{"formula": "β-Ga2O3", "sg": "C2/m", "case": "interstitial Ni, in the growth that favours it most, with chemical potentials relative to the elements of 0 eV for Ni", "xc": "r2SCAN with HSE06 band edges", "remark": "a lower state may be missing; an unsure finite-size correction; not checked against measurements", "ΔEf(q = +4) with the Fermi energy at the VBM [eV]": -4.29, "ΔEf(q = +3) with the Fermi energy at the VBM [eV]": -3.50}
{"formula": "amorphous In-Ga-Zn-O (In:Ga:Zn = 1:1:2)", "case": "In atom (bonded to 5 O; 3.28 Å from the defect) at interstitial H (charge +1; as a hydroxyl; nearest metals Ga at 2.4 Å, Ga at 2.6 Å, In at 2.8 Å, Zn at 3.1 Å and In at 3.3 Å)", "xc": "r²SCAN", "remark": "not checked against measurements; a learned potential made the glass; without the cell's charged background, about 0.2 eV higher per unit of positive charge; with the core hole its sign may differ", "initial-state In 1s binding energy relative to the average for indium in the defect-free film [eV]": 0.00, "initial-state contribution to the In 1s binding energy shift, referenced to the same atom with no defect present [eV]": 0.11}
{"formula": "bulk ZnO (P63mc) in which fluorine occupies 2.78% of the oxygen positions (impurity density 1.2×10²¹ cm⁻³)", "case": "periodic charge-neutral doping, pristine r2SCAN lattice constants, SOC not included", "xc": "HSE06 on r2SCAN geometries", "remark": "this method missed its lab check", "calculated ΔEg (undoped host, same electron density, jellium background) [eV]": -0.136, "shift of the absorption edge to higher energy in the dopant-free host with the same number of extra electrons in jellium [eV]": 1.223, "optical effective mass of the undoped host with the same number of electrons added in a jellium background [m₀]": 0.437, "bare plasma frequency ωp of the dopant-free host with equally many electrons in jellium [eV]": 1.93}
{"formula": "amorphous InGaZnO4 of low density (5.24 g/cm³)", "case": "O atom (bonded to 2 Ga and 1 Zn; to 2 Ga and 2 Zn without the defect; 3.66 Å from the defect) at interstitial H (charge +1; as a hydroxyl; nearest metals Ga at 2.5 Å, Zn at 2.5 Å, Zn at 2.9 Å, In at 3.1 Å and In at 3.4 Å)", "xc": "HSE06 on r2SCAN geometries", "remark": "such values missed their lab check; a learned potential made the glass", "¹⁷O quadrupole coupling constant (C_Q) [MHz]": 5.23}
{"formula": "SeF3⁺ formation from gaseous SeOF3⁺ by neutral loss of O", "xc": "ωB97M-V//ωB97X-D3(BJ)", "remark": "not checked against measurements", "dissociation energy (T = 0 K) [eV]": 1.05}
{"formula": "ordinary Zn–O bond in the vicinity of the interface of amorphous HfO2 on amorphous InGaZn4O7", "case": "1.9 Å into the amorphous InGaZn4O7 from interface 2, total charge 0, reaction: among the atoms of Zn-O + HF, a step that breaks Zn-O, Zn-F, O-Hf, Hf-O and O-H and forms Zn-F, O-Hf, O-H and Hf-O", "xc": "RPBE", "remark": "one path at one site in one model; may include a change elsewhere in the stack; an end point may not be fully relaxed; not checked against measurements", "ΔEIS vs. neutral site + HF(g) [eV]": -0.27, "energy change from the isolated neutral site and gaseous HF to the final state [eV]": 0.11}
{"formula": "fluorite-type CoSi2", "sg": "Fm-3m", "xc": "r2SCAN + Boltzmann transport with electron-phonon scattering", "remark": "this method missed its lab check", "resistivity due to electron-phonon scattering at 295 K [μΩ cm]": 8.77, "λ_mfp at 295 K, from ρλ/ρe-ph [nm]": 10.6}
{"formula": "wurtzite Al0.67Sc0.33N with Ga on 16.7% of the cation sites", "case": "(0001) film at 0% biaxial strain, one quasi-random Al24Sc16Ga8N48 cell", "xc": "r2SCAN+rVV10", "average effective coordination number of Al": 4.0, "mean Al bond length [Å]": 1.905, "average effective coordination number of Sc": 4.0, "mean Sc bond length [Å]": 2.075, "average effective coordination number of Ga": 4.0, "mean Ga bond length [Å]": 1.964}